Calculated properties

At the ωB97M-V/SMD//B3LYP-D4 level, the acid hydrolysis reaction of SiF3-OHf(OH)3 with H3O⁺ (aqueous Si–O cleavage, Hf silicate cluster model) (plus 3 explicit H2O, etchant conc. 1 M, proceeding associatively) (remark: this method missed its lab check; includes the metal's uptake of water; the metal may hold too few waters; forms with a further bridge, which can be much lower, were left out) shows an electronic energy of the entrance-channel complex relative to the separated-reactant asymptote of -142.2 kJ/mol, a relative electronic energy of TS1 (Si–O formation and H transfer, separated reactants set to zero) of -113.3 kJ/mol, an electronic energy of the first intermediate (adduct) relative to the separated reactants of -134.4 kJ/mol, a ΔE(TS2, 2 H transfers) relative to separated reactants of -91.5 kJ/mol, an electronic energy of the adduct intermediate IM2 with respect to the separated reactants of -125.7 kJ/mol and an electronic energy of the third transition state (Si–O bond breaking) with respect to the separated reactants of -94.1 kJ/mol.
According to ωB97M-V/SMD//B3LYP-D4, the aqueous cleavage of the Si-O bond of Si(OH)3-OH by water (helped by H2PO4⁻) (plus 3 explicit H2O, etchant conc. 1 M, proceeding associatively) (remark: this method missed its lab check) has an electronic energy of the entrance-channel complex relative to the separated-reactant asymptote of -52.9 kJ/mol, a relative electronic energy of TS1 (Si–O formation and H transfer, separated reactants set to zero) of -3.5 kJ/mol, an electronic energy of the first intermediate (adduct) relative to the separated reactants of -5.7 kJ/mol, an electronic energy of TS2 (H transfer) relative to the separated reactants of -0.7 kJ/mol, an electronic energy of the adduct intermediate IM2 with respect to the separated reactants of -18.0 kJ/mol and an electronic energy of the third transition state (Si–O bond breaking) with respect to the separated reactants of -9.2 kJ/mol.
According to ωB97M-V/SMD//B3LYP-D4, the aqueous oxidation of the Si-Si bond of SiH(NH2)2-SiH3 (a cluster model of silicon-rich nitride) by HO2⁻ (3 additional explicit water molecules, 1 M etchant, stepwise oxidation) (remark: this method missed its lab check) has an electronic energy of the entrance-channel complex relative to the separated-reactant asymptote of -35.4 kJ/mol, an electronic energy change from the separated reactants to the first transition state (forming the Si-O bond) of -32.8 kJ/mol, a relative electronic energy of the adduct intermediate (separated reactants set to zero) of -60.8 kJ/mol, an electronic energy of the second transition state relative to the separated reactants (Si-O forms, Si-Si breaks and O-O breaks) of -33.6 kJ/mol and an electronic energy change from the isolated reactants to the product complex of -634.1 kJ/mol.
At the ωB97M-V/SMD//B3LYP-D4 level, the reaction of SiH(OH)2-NHSiH3 (cluster model of silicon nitride) with HO2⁻ in water that cleaves the Si-N bond of the cluster while leaving the O-O bond of HO2⁻ intact (plus 3 explicit H2O, etchant conc. 1 M, proceeding associatively) (remark: this method missed its lab check) shows an electronic energy of the entrance-channel complex relative to the separated-reactant asymptote of -71.4 kJ/mol, an electronic energy change from the separated reactants to the first transition state (forming the Si-O bond) of -49.4 kJ/mol, an electronic energy of the first intermediate (adduct) relative to the separated reactants of -66.1 kJ/mol, an electronic energy of TS2 (H transfer) relative to the separated reactants of -36.4 kJ/mol, an electronic energy of the adduct intermediate IM2 with respect to the separated reactants of -53.7 kJ/mol and an electronic energy of the third transition state (Si–N bond breaking) with respect to the separated reactants of -50.2 kJ/mol.
According to ωB97M-V/SMD//B3LYP-D4, wet-chemical oxidation of the Si-Si bond in the SiGe model cluster Si(OH)3-Si(GeH3)3 by aqueous HO2⁻ (3 additional explicit water molecules, 1 M etchant, stepwise oxidation) (remark: this method missed its lab check) has an electronic energy of the entrance-channel complex relative to the separated-reactant asymptote of -92.1 kJ/mol, an electronic energy change from the separated reactants to the first transition state (forming the Si-O bond) of -54.7 kJ/mol, a relative electronic energy of the adduct intermediate (separated reactants set to zero) of -81.6 kJ/mol, an electronic energy of the second transition state relative to the separated reactants (Si-O forms, Si-Si breaks, O-O breaks and 2 H transfers) of -48.2 kJ/mol and an electronic energy change from the isolated reactants to the product complex of -598.4 kJ/mol.
According to ωB97M-V/SMD//B3LYP-D4, the aqueous cleavage of the Ge-O bond of Ge(OH)3-OGe(OH)3 (a cluster model of GeO2) by F⁻ (no further explicit waters, etchant at 1 mol/L, associative path) (remark: this method missed its lab check; with so few waters the separated reactants lie too high, so the etchant seems too reactive) has an electronic energy of the entrance-channel complex relative to the separated-reactant asymptote of -90.6 kJ/mol, an electronic energy change from the separated reactants to the first transition state (forming the Ge-F bond) of -89.6 kJ/mol, a relative electronic energy of the adduct intermediate (separated reactants set to zero) of -118.6 kJ/mol and an electronic energy change from the isolated reactants to the product complex of -62.4 kJ/mol.
According to ωB97M-V/SMD//B3LYP-D4, the GeH3-SiH3 + H2SO5 reaction in water (Ge–Si bond oxidation, cluster model of SiGe) (3 extra waters included explicitly, relative to the preassociated etchant at 1 M, single-step oxidation path) (remark: this method missed its lab check) has an electronic energy of the entrance-channel complex relative to the separated-reactant asymptote of -19.2 kJ/mol, an electronic energy of the transition state relative to the separated reactants (Ge-O forms, Si-O forms, Ge-Si breaks, O-O breaks and 2 H transfers) of 90.1 kJ/mol and an electronic energy change from the isolated reactants to the product complex of -475.8 kJ/mol.
According to ωB97M-V/SMD//B3LYP-D4, the aqueous cleavage of the Si-O bond of Si(SiH3)3-OH (a cluster model of silicon) by water (helped by H3PO4) (3 further explicit waters, etchant at 1 mol/L, direct path with no adduct) (remark: this method missed its lab check) has an electronic energy of the entrance-channel complex relative to the separated-reactant asymptote of -43.7 kJ/mol, an electronic energy of the transition state relative to the separated reactants (Si-O forms, Si-O breaks and 2 H transfers) of 10.1 kJ/mol and an electronic energy change from the isolated reactants to the product complex of -43.0 kJ/mol.
At the ωB97M-V/SMD//B3LYP-D4 level, the aqueous cleavage of the Ge-Ge bond of GeH3-GeH3 (a cluster model of germanium) by OH⁻ with N(CH3)4⁺ (microsolvated by 3 additional H2O, c(preassociated etchant) = 1 mol/L, direct path without an adduct) (remark: this method missed its lab check) shows an electronic energy of the entrance-channel complex relative to the separated-reactant asymptote of -26.7 kJ/mol, an electronic energy of the first transition state relative to the separated reactants (Ge-O forms, Ge-Ge breaks and H transfer) of 32.0 kJ/mol, a ΔE_elec(separated reactants → IM, bond cleaved, new group on the centre) of 18.8 kJ/mol and an electronic energy change from the isolated reactants to the product complex of -9.8 kJ/mol.